Computed values

1. cubic C (Fd-3m), copper substitutional, charge -1, spin 1, about C2v symmetry, nucleus: C with 4 C at 1.53 to 1.55 Å, 3.86 Å from the atom with the most spin, mean of 4 alike: r²SCAN on HSE06 geometries spin density integrated over the atom's Voronoi cell 0.017 electrons
2. gas-phase protolysis Mo(N(CH3)2)4 + HCl → Mo(N(CH3)2)3Cl + HN(CH3)2: PW6B95-D3(BJ)//ωB97X-D3(BJ) (remark: the same calculation in ωB97M-V missed its lab check on activation energies) enthalpy of activation at 298 K (singlet pathway, from separated reactants) -7.6 kJ/mol
3. a single Ir adatom on Ir(111) with Al in a quarter of its top layer: PBEsol (remark: the same calculation in r2SCAN+rVV10 missed its lab check on metal adatoms; the added element's arrangement is assumed) adsorption energy relative to the free atom (negative = bound) -6.411 eV
4. monoclinic HfO2 (P2_1/c), defect pair of an yttrium-on-hafnium substitution and an oxygen vacancy defect, charge 0, spin 1/2, on the O site with 3 Hf at a mean 2.08 Å, about C1 symmetry, nucleus: O with 2 Hf at 2.02 to 2.04 Å and 1 Y at 2.23 Å, 3.68 Å from the atom with the most spin: DD-PBE0 on HSE06 geometries a_iso(¹⁷O) -6.44 MHz, axial component of the ¹⁷O hyperfine tensor, (A∥ − A_iso)/2 -1.86 MHz, ¹⁷O C_Q 1.36 MHz, spin density integrated over the atom's Voronoi cell 0.029 electrons